formula	system	method	highest harmonic wavenumber [cm-1]
aqueous [MoF3(OH)2(H2O)]⁻	distorted octahedral, triplet	B3LYP-D4/C-PCM with no outer waters	3822
[WO(C6H4O2)(C6H5O2)(OH)] in aqueous solution	distorted octahedral, singlet, ligand bound by 3 phenolic O and 1 phenolic OH, protonated at coordinated phenolic O; ligand, in any protonation state: catecholate	B3LYP-D4/C-PCM with no outer waters	3765
[Si(C3H2O4)2(OH)(H2O)]⁻ anion in water	octahedral, singlet, ligand bound by 4 carboxyl O; ligand, in any protonation state: malonate	B3LYP-D4/C-PCM with no outer waters	3832
aqueous [ScF3(H2O)3]	octahedral, singlet	B3LYP-D4/C-PCM with no outer waters	3835
[ReO2F2(OH)(H2O)] in aqueous solution	distorted octahedral singlet complex	B3LYP-D4/C-PCM with no outer waters	3804
MoF2(OH)4²⁻ (aq)	octahedrally coordinated, triplet spin state	B3LYP-D4/C-PCM with no outer waters	3790
[Ir(NH2OH)(H2O)5]³⁺(aq)	octahedral, singlet, ligand bound by 1 amine N, protonated at O on N; ligand, in any protonation state: hydroxylamine	B3LYP-D4/C-PCM with no outer waters	3765
[Cu(OH)(H2O)5]+ (solvent: water)	oct., spin mult. 2	B3LYP-D4/C-PCM with no outer waters	3840
[Hf(C6H4O2)(OH)2(H2O)2] in aqueous solution	distorted octahedral, singlet, ligand bound by 2 phenolic O; ligand, in any protonation state: catecholate	B3LYP-D4/C-PCM with no outer waters	3855
[Al(SO4)2(H2O)4]⁻ anion in water	octahedral, singlet, ligand bound by 2 sulfuryl O; ligand, in any protonation state: sulfate	B3LYP-D4/C-PCM with no outer waters	3790
aqueous [MoF5(H2O)]²⁻	octahedral, quartet	B3LYP-D4/C-PCM with no outer waters	3808
[RhCl2(H2O)4]+ (solvent: water)	octahedral, S = 0	B3LYP-D4/C-PCM with no outer waters	3774
aqueous [SbCl3(H2O)]	seesaw, singlet	B3LYP-D4/C-PCM with no outer waters	3820
Cu(C5H5N)(H2O)4²⁺ (aq)	square pyramidal, doublet, ligand bound by 1 ring N; ligand, in any protonation state: pyridine	B3LYP-D4/C-PCM with no outer waters	3831
PtCl2(OH)4²⁻ (aq)	octahedral, S = 0	B3LYP-D4/C-PCM with no outer waters	3785
[YF4(H2O)3]⁻ anion in water	distorted capped trigonal prismatic, singlet	B3LYP-D4/C-PCM with no outer waters	3842
[TiOCl3(H2O)2]⁻ anion in water	distorted octahedral singlet complex	B3LYP-D4/C-PCM with no outer waters	3840
aqueous [Ga(C6H5O7)(H2O)3]	octahedral, singlet, ligand bound by 1 alcohol O and 2 carboxyl O, protonated at carboxyl O; ligand, in any protonation state: citrate	B3LYP-D4/C-PCM with no outer waters	3801
Co(H3SiO4)(H2O)5²⁺ (aq)	octahedral, singlet, ligand bound by 1 O, protonated at O ×3; ligand, in any protonation state: silicate	B3LYP-D4/C-PCM with no outer waters	3802
[Co(C2H4NO2)(OH)(H2O)3] in aqueous solution	octahedral, quartet, ligand bound by 1 amine N and 1 carboxyl O; ligand, in any protonation state: glycinate	B3LYP-D4/C-PCM with no outer waters	3838
[Ru(C6H5N3)(H2O)5]³⁺(aq)	octahedral, doublet, ligand bound by 1 ring N, protonated at ring N; ligand, in any protonation state: benzotriazole	B3LYP-D4/C-PCM with no outer waters	3780
[CrO2Cl2(OH)]⁻ anion in water	five-coordinate TBP, S = 0	B3LYP-D4/C-PCM with no outer waters	3726
[MoCl(OH)4(H2O)]⁻ anion in water	distorted octahedral, triplet	B3LYP-D4/C-PCM with no outer waters	3829
Au(NO3)(H2O)3²⁺ (aq)	square planar, singlet, ligand bound by 1 O; ligand, in any protonation state: nitrate	B3LYP-D4/C-PCM with no outer waters	3690
aqueous [CeF5(H2O)2]⁻	pentagonal bipyramidal, singlet	B3LYP-D4/C-PCM with no outer waters	3847
[Cu(CH3O3S)(H2O)3] in aqueous solution	roughly tetrahedral, singlet, ligand bound by 1 sulfuryl O; ligand, in any protonation state: methanesulfonate	B3LYP-D4/C-PCM with no outer waters	3825
[Ru(C3H5NO2S)(H2O)3]+ (solvent: water)	octahedral, doublet, ligand bound by 1 amine N, 1 carboxyl O and 1 thiol S; ligand, in any protonation state: L-cysteinate	B3LYP-D4/C-PCM with no outer waters	3807
aqueous [Zn(C7H5O2)(H2O)5]⁺	octahedral, singlet, ligand bound by 1 carboxyl O; ligand, in any protonation state: benzoate	B3LYP-D4/C-PCM with no outer waters	3829
[Cu(C3H6NO2)(H2O)] in aqueous solution	distorted T-shaped, singlet, ligand bound by 1 amine N and 1 carboxyl O; ligand, in any protonation state: L-alaninate	B3LYP-D4/C-PCM with no outer waters	3813
[Ga(C3H2O4)(OH)(H2O)3] in aqueous solution	octahedral, singlet, ligand bound by 2 carboxyl O; ligand, in any protonation state: malonate	B3LYP-D4/C-PCM with no outer waters	3824
[FeCl2(OH)(H2O)]⁻ anion in water	distorted tetrahedral, quintet	B3LYP-D4/C-PCM with no outer waters	3828
aqueous [Ni(C2H4NO2)(H2O)4]⁺	octahedral, triplet, ligand bound by 1 amine N and 1 carboxyl O; ligand, in any protonation state: glycinate	B3LYP-D4/C-PCM with no outer waters	3826